Computed values

- GaN<sub>5</sub>Sc<sub>2</sub>Y<sub>2</sub> [Immm, no. 71]: HSE06 calculated band gap 1.53 eV
- CdHfZn<sub>4</sub> [P6/mmm, no. 191]: PBEsol calculated band gap 0.00 eV
- MgPtSi [F-43m]: LDA calculated band gap 0.00 eV; vs measured: MgPtSi (phase not stated): band gap 0 eV (a metal, no gap)
- AuCTi<sub>2</sub> [R3m, no. 160]: r2SCAN+SOC calculated band gap 0.00 eV
- Al<sub>5</sub>PSb<sub>4</sub> [I-4, no. 82], +2.4% (001) biaxial strain, out-of-plane dimension fixed: HSE06 calculated band gap 1.78 eV
- BaO<sub>2</sub>Zn [P3<sub>1</sub>21, no. 152]: LAK calculated band gap 2.95 eV
- Bi<sub>2</sub>Cd<sub>2</sub>Ra [P-3m1, no. 164]: HISS calculated band gap 0.00 eV
- Sc4SnO8 [C2/m], on the lattice of Ga4SnO8: r2SCAN calculated band gap 4.66 eV